At the PBE level, the (100) surface of Pd4S (P-421c) (5.1 Å film) shows an E_surf of 0.99 J/m2.

At the EAM (force field) level, the (110) surface of PtNi2 (I4/mmm) (3.7 Å film) shows an E_surf of 2.44 J/m2.

According to PBEsol, the (100) surface of IrPtSi2 (Pmn21) (7.1 Å film) has an E_surf of 2.19 J/m2.

According to PBEsol, the (11-20) surface of KO3Cl phase II (R3m) (5.7 Å film) has an E_surf of 0.12 J/m2.

According to WC, the (1 1 0) surface plane of CsCl-type NiAl (12.3 Å thick) (remark: doubtful: it includes the strain energy of another functional's geometry) has an E_surf of 1.81 J/m2.

According to LDA, the (0 0 1) surface plane of cubic Ti₂C (6.4 Å thick) has an E_surf of 2.36 J/m2.

At the MACE-MPA-0 (machine-learned potential) level, the (0001) surface plane of ecandrewsite (ZnTiO₃) (4.6 Å thick) shows an E_surf of 0.68 J/m2.

At the PBE level, the (11-20) surface plane of ordered ZrPtGe₀.₅Si₀.₅ (R3m) (8.7 Å thick) shows an E_surf of 1.90 J/m2.

According to PBE, the (1 0 1) surface plane of CuAl2-type Ta₂Ni (I4/mcm) (3.8 Å thick) has an E_surf of 2.62 J/m2.

At the r2SCAN+D3(BJ) level, the (11-20) surface plane of Ca1 F1 I1 (P6₃/mmc) (8.3 Å thick) (remark: doubtful: it includes the strain energy of another functional's geometry) shows an E_surf of 0.21 J/m2.

According to r2SCAN, the (100) surface of In3NAs2 (I-4m2) (4.1 Å film) has an E_surf of 0.49 J/m2.

According to PBEsol, the (11-20) surface plane of Au1 Ge1 Sc1 (P6₃mc) (4.4 Å thick) (remark: doubtful: it includes the strain energy of another functional's geometry) has an E_surf of 1.39 J/m2.